tetragonal La₅GaGe₂ in I4/mcm | DFT-r2SCAN | La 5d orbital occupancy per atom: 2.1 | centre of gravity of the occupied La 5d states with respect to the Fermi energy: -1.47 eV | La 4f orbital occupancy per atom: 0.1 | centre of gravity of the occupied La 4f states with respect to the Fermi energy: -1.08 eV | Ga 4s orbital occupancy per atom: 1.2 | centre of gravity of the occupied Ga 4s states with respect to the Fermi energy: -5.73 eV
tetragonal ThOs₂Si₂ in I4/mmm | DFT-r2SCAN | magnitude of the Os quadrupole coupling constant: 213 MHz | max. NQR freq. (Os): 106 MHz
monoclinic RuSi in P2₁/c | DFT-r2SCAN | smallest principal Drude plasma energy ħω_p: 2.28 eV
tetragonal MgVIr₂ in P4/mmm | r2SCAN with spin–orbit coupling | anisotropy constant K: 1.04 MJ/m³ | magnetocrystalline anisotropy energy: 0.37 meV per magnetic atom
trigonal RbCr(SO₄)₂ in P3̄, at 600 K | r2SCAN+U | κL ∥ a (within one 100 nm grain): 1.7 W/m·K | intragrain lattice thermal conductivity along b for a grain size of 100 nm: 1.7 W/m·K
orthorhombic BaSn₂S₅ in Pccn | r2SCAN with spin–orbit coupling | Seebeck coefficient Sa of the undoped material at 900 K: -423 μV/K | intrinsic b-axis thermopower at 900 K: -719 μV/K
trigonal CeH₂Cl in P3̄m1 | DFT-HSE06 | calculated minimum direct band gap: 3.36 eV
cubic diamond (C), arsenic on a lattice site neighboring arsenic on a lattice site | DFT-HSE06 | spin magnetic moment in the +2 charge state: 0 μ_B
zinc-blende MgS, nitrogen replacing sulfur | r2SCAN with HSE06 band edges (remark: further charges may be stable) | charge-state transition level (2+/0) referenced to the VBM: 0.46 eV
ML PbI₂ contacted by ZrC (100) | r2SCAN+rVV10 with HSE06 band edges (remark: this method failed a lab check: a barrier's change between two contacts, against spectra) | barrier height ΦBn: -0.46 eV
diamond-cubic Ge in Fd3̄m, divacancy (V2) | DFT-HSE06 | complex binding energy (isolated defects minus complex) for V_Ge× + V_Ge× → (V_Ge–V_Ge)×: 1.52 eV | complex binding energy (isolated defects minus complex) for V_Ge′ + V_Ge× → (V_Ge–V_Ge)′: 1.58 eV
Bi7Ta3O18 in P1, W on Ta's site, site 1a at 0.83 0.65 0.79 | r2SCAN with HSE06 band edges | charge-state transition level (+/0) referenced to the VBM: 2.81 eV | charge-state transition level (+/0) under the CBM: 0.85 eV
orthorhombic SrCaMgSbAs in Cmc2₁, magnesium vacancy | DD-RSH-CAM | charge-state transition level (4+/3+) referenced to the VBM: 0.18 eV | charge-state transition level (4+/3+) under the CBM: 1.52 eV
trigonal YSc₂N₃ in P3̄m1, scandium on the yttrium site, in the growth that favours it most | r2SCAN with HSE06 band edges | E_f(q = 0, EF = E_VBM): -0.08 eV
tetragonal Sc₂OsZn in P4/mmm, 189Os Mössbauer spectroscopy | DFT-r2SCAN | nuclear quadrupole coupling constant of osmium: 13.09 mm/s | zz component of the Os electric-field-gradient tensor in its principal axis system: 18.4 ×10²¹ V/m² | asymmetry parameter of the electric field gradient at Os: 0.00
rhombohedral Cr₂Fe₃Ge₂ in R3m | r2SCAN with spin–orbit coupling | anisotropy constant K: -0.029 MJ/m³ | magnetocrystalline anisotropy energy: -0.0034 meV per magnetic atom
triclinic AuCl₂ in P1̄ | r2SCAN+rVV10 shifted to the HSE06 gap | linear absorption coefficient (direct transitions, 589 nm): 36 per μm
orthorhombic SrNb₂O₄ in Pbcm | r2SCAN with spin–orbit coupling | Seebeck coefficient Sa of the undoped material at 600 K: 321 μV/K | c-axis Seebeck coefficient αc (undoped, T = 600 K): 185 μV/K
tetragonal Ca₂Pd₃AuSn₄ in P4̄m2 | DFT-r2SCAN | magnitude of the Au quadrupole coupling constant: 43.4 MHz | max. NQR freq. (Au): 21.7 MHz
SrAuNpTe3 in Cmcm | r2SCAN+rVV10 | magnitude of the Au quadrupole coupling constant: 90.8 MHz | max. NQR freq. (Au): 51.6 MHz
GaAs–Al₀.₈Sc₀.₂O₁.₅ interface | DFT-r2SCAN (remark: a learned potential made the glass; this method failed its lab check) | density of the dielectric: 3.161 g/cc | optical dielectric constant of the insulator: 3.013
BaFe2(PO4)2 in P1 | r2SCAN+U | vib. entropy (50 K): 18 J/(mol K) | vib. entropy (1000 K): 577 J/(mol K)
monoclinic Ba₃CaIr₂O₉ in C2/c | DFT-r2SCAN | zz component of the Ir electric-field-gradient tensor in its principal axis system: 21.0 ×10²¹ V/m² | asymmetry parameter of the electric field gradient at Ir: 0.03
tetragonal CuAl₃As₂Se₂ in P4̄m2 | HSE06 with spin–orbit coupling | electrical conductivity per relaxation time σ/τ of the undoped material at 900 K: 4.4e-05 ×10¹⁸ per Ω m s
tetragonal CaHfZn in P4/nmm | DFT-r2SCAN | free-carrier plasma frequency: 3.26 eV | square root of the mean-square Fermi velocity: 3.84 ×10⁵ m/s | ρ0 × λ: 19.4 ×10⁻¹⁶ Ω m² | minimum plasma frequency: 1.11 eV | largest intraband plasma frequency: 3.92 eV | resistivity × MFP along the best axis: 13.6 ×10⁻¹⁶ Ω m²
triclinic Mo₂Si₄O₇(PO₄)₄ in P1̄, at 300 K | r2SCAN+U | median lifetime of heat-carrying phonons along the direction of highest thermal conductivity: 0.97 ps
monolayer Bi₂Te₂Se stacked on monolayer MgPSe₃ | r2SCAN+rVV10 with HSE06 band edges | conduction band discontinuity ΔEc (positive if higher in Bi₂Te₂Se): -1.512 eV
Lu₂Ru₁.₅Sn₀.₅O₇ in Fd3̄m, random-alloy phase | DFT-r2SCAN | mixing enthalpy: 6.5 meV atom⁻¹ | interaction parameter Ω: 0.192 eV per shared site | net magnetic spin moment μ_spin: 0.00 μB per atom
MgZn4O5 in P3m1 | DFT-r2SCAN | 1D u_rms(Mg) at 0 K: 0.050 Å | 1D u_rms(Zn) at 0 K: 0.043 Å | 1D u_rms(O) at 0 K: 0.054 Å
tetragonal GdRuIrSi₂ in I4̄m2, 193Ir Mössbauer spectroscopy | DFT-r2SCAN | quadrupole splitting ΔEQ of Ir: 1.60 mm/s | zz component of the Ir electric-field-gradient tensor in its principal axis system: 10.4 ×10²¹ V/m² | asymmetry parameter of the electric field gradient at Ir: 0.00
hexagonal Nb₂Fe₃Zn in P6₃/mmc | r2SCAN with spin–orbit coupling | anisotropy constant K: 1.08 MJ/m³ | magnetocrystalline anisotropy energy: 0.18 meV per magnetic atom
tetragonal Sr₂CuOsO₆ in I4/m | DFT-r2SCAN | spin-wave stiffness constant D: 632 meV Å² | A_exch: 2.1 pJ/m